DFT (PBEsol) run on gold diffusion in the Ir lattice (remark: the same calculation in r2SCAN missed its lab check) finished: activation energy including any defect formation = 4.34 eV
r2SCAN+rVV10 run on Er-doped tetragonal (P42/nmc) ZrO2 with Er on 6.25% of cation sites and compensating vacancies on 1.56% of O sites, in-plane cell vectors of the polar phase's (001) plane scaled by 0% biaxial strain, own orientation of lowest energy, one special quasi-random Zr30Er2O63 cell (remark: this method missed its lab check) finished: energy relative to the polar Pca21 film = 8.5 meV per formula unit
ωB97X-D3(BJ) run on an intermediate of the gas-phase ligand exchange WOF4 + TiCl4 → WOClF3 + TiCl3F, singlet, with both the old and the new bonds finished: W-F distance (bond that the reaction breaks) = 1.94 Å, W-F Mayer bond order (bond that the reaction breaks) = 0.65, Ti-Cl distance (bond that the reaction breaks) = 2.30 Å, Ti-Cl Mayer bond order (bond that the reaction breaks) = 0.84, W-Cl distance (bond that the reaction forms) = 2.72 Å, W-Cl Mayer bond order (bond that the reaction forms) = 0.29
r2SCAN meta-GGA run on non-crystalline In–Ga–Zn oxide with [In]:[Ga]:[Zn] = 3:1:2, O atom (bonded to 2 In, 1 Ga and 1 Zn; 2.51 Å from the defect) at an O vacancy holding two H (charge 0; as two H on metals; the missing O was bonded to 2 In, 1 Ga and 1 Zn; nearest metals In at 2.0 Å, In at 2.2 Å, Ga at 2.3 Å, Zn at 2.8 Å and Ga at 3.3 Å) (remark: not checked against measurements; a learned potential made the glass; includes a lasting rearrangement of the glass; with the core hole its sign may differ) finished: initial-state O 1s binding-energy shift (relative to its element's mean in the defect-free film) = 0.59 eV, initial-state O 1s binding-energy shift (relative to the same atom without the defect) = 0.25 eV
r2SCAN ΔSCF on HSE06 geometries run on a-Hf0.5Zr0.5O2 on a-SiO2, Hf atom (bonded to 6 O at 1.96 to 2.62 Å; 4.6 Å from the defect's centre; 1.7 Å into the amorphous Hf0.5Zr0.5O2 from the interface) at interstitial H (charge +1; 1.7 Å into the amorphous SiO2 from the interface) in a stack (remark: atoms' shifts narrowly missed their lab check; one small model of the interface; the frozen core made Hf's shifts 21% too large in test molecules) finished: core-level Hf 4f binding-energy shift (relative to the mean line inside the amorphous Hf0.5Zr0.5O2 without the defect) = 0.35 eV
LAK on r2SCAN geometries run on non-crystalline In-Zn oxide of metal composition In:Zn = 1:1, Zn atom (bonded to 4 O; 2.87 Å from the defect) at an O vacancy with one H 4.6 Å away (charge -1; as H on metal; the missing O was bonded to 3 In and 1 Zn; the metals nearest to the vacant site are In at 1.7 Å, In at 2.3 Å, In at 2.5 Å, In at 2.5 Å and Zn at 3.5 Å) (remark: such values missed their lab check; a learned potential made the glass; it may ionize in a larger cell; metals trap two of the electrons, and in HSE06 such forms are almost never as stable as charge +1) finished: quadrupole coupling C_Q of ⁶⁷Zn = 29.5 MHz
HSE06 on r2SCAN geometries run on amorphous In-Ga-Zn oxide (In:Ga:Zn = 2:3:1), O atom (bonded to 2 In and 1 Ga; 2.17 Å from the defect) at an O vacancy holding two H (charge +2; as one H on metal and a hydroxyl; the missing O was bonded to 2 In and 1 Ga; nearest metals Ga at 1.8 Å, In at 2.1 Å, In at 2.5 Å, Ga at 2.9 Å and Zn at 3.1 Å) (remark: such values missed their lab check; a learned potential made the glass) finished: quadrupole coupling C_Q of ¹⁷O = 5.01 MHz
PBE0-D3(BJ)/SMD//B3LYP-D4 run on aqueous cleavage of the Si-O bond of SiF-O at a corner of the cage Si4O6, whose other corners bear H (a cluster model of SiO2) by water (helped by H3PO4), 3 additional explicit water molecules, 1 M etchant, associative mechanism (remark: this method missed its lab check; the change with temperature is unreliable) finished: log10 of the Eyring rate per bond in s⁻¹ (80 °C, 1 mol/L of etchant) = 5.9, log10 of the Eyring rate per bond in s⁻¹ (160 °C, 1 mol/L of etchant) = 5.3